compound & symmetry & functional & change of the mean refractive index with pressure [10⁻³ per GPa] & largest stress-optic coefficient [per TPa] & largest acousto-optic figure of merit for longitudinal sound [10⁻¹⁵ s³/kg] & largest Brillouin figure n⁷p²/ρv [10⁻⁹ m² s/kg] \\
\hline
RbCuTeS3 & P21/c & r²SCAN+rVV10 & 69.60 & 32.6 & 245.08 & 5373.6 \\